a tunnelling model on HSE06+SOC predicts that the B-on-Si defect in atomic layer 3 (site 4, next to 4 Si atoms) of the Si/amorphous Ti0.50Si0.50 junction, sample 14 has a log10 of the contact resistivity in Ω cm² of -8.91. r2SCAN (VASP, on a learned potential's structure, grain ang: 13, mesh ang: 42, relaxed ang: 8) predicts that a Σ3 (110) twist grain boundary in Cu (second configuration) with S at interstitial site 3 and a vacancy at the tight site has a segregation energy per defect of -0.9 eV. r2SCAN (VASP, relaxed, k points: 4, spin orbit: False) gives interstitial Sb in the amorphous film of an a-Zr0.50Si0.50/Si contact (site 2, 4 Zr and 5 Si neighbors, sample 2) a segregation energy from the bulk of -0.44 eV, a shift of the electron barrier of 0.003 eV and a volume added by the dopant of 11.9 Å³. PET-MAD (a learned potential) gives the Rh Σ19(331) GB with F substituting for Rh at the open site a segregation energy per defect of -2.09 eV, a boundary energy of -0.91 J/m² and an excess volume of 0.874 Å. DFT-r2SCAN gives the aluminum dopant replacing silicon at film site 1, next to 4 Ti and 3 Si atoms, in sample 3 of an amorphous Ti0.50Si0.50 contact to silicon a volume added by the dopant of 0.532 Å³, an energy left once the dopant is taken out of 0.00094 eV and a volume change left once the dopant is taken out, in size of 0.075 Å³. HSE06 (VASP, on a learned potential's structure, mesh: 2) predicts that B diffusion hop via Si⁰–Si³⁺–O at the SiO2/Si(001) interface (q = +1, model A, entry 5, d(Si–Si) = 2.33 Å, ∠Si–O–Si = 131°) has an energy change in the hop of -0.700 eV. r2SCAN (VASP, on a learned potential's structure, mesh: 2) predicts that the Si⁰–Si³⁺–O pathway for silicon migration in model A of the Si(110)–SiO2 interface (case 8: r_Si–Si = 2.34 Å, θ_Si–O–Si = 134°) has an energy change in the hop of -0.620 eV. r2SCAN (our DFT code, on a learned potential's structure, mesh ang: 28, transmission mesh ang: 130) gives a Σ27(115) grain boundary in Cu with its roomy atom taken out a specific resistance of 0.406 fΩ m². r2SCAN (our DFT code, on a learned potential's structure, mesh ang: 32) gives a Σ9(221) copper grain boundary with carbon in interstice 1, oxygen substituted at the spacious site and sulfur substituted at the tight site a segregation energy per defect of -0.75 eV and a boundary energy of -0.99 J/m². r2SCAN (VASP, unrelaxed, k points: 4) gives Al for Ge in the film (site 13, with 8 Ti and 1 Si as neighbours) at a contact of amorphous Ti0.50(Si,Ge)0.50 on Si0.5Ge0.5, sample 3 a segregation energy from the bulk of 0.06 eV and a shift of the electron barrier of -0.001 eV. DFT-r2SCAN gives the W Σ11(332) GB with co-segregated interstitial B (site 2), interstitial O (site 3) and substitutional Si (loose site) a segregation energy per defect of -2.07 eV, a boundary energy of -1.65 J/m², an excess volume of 1.21 Å and a specific resistance of 1.473 fΩ m². BEEF-vdW (VASP) predicts that adsorbed oxygen on the (0001) face of ruthenium held at a strain of +2% and exposed to 30 L of O2 at T = 400 K has an adsorption energy of the last O atoms of -1.86 eV and a mean O adsorption energy of -2.27 eV.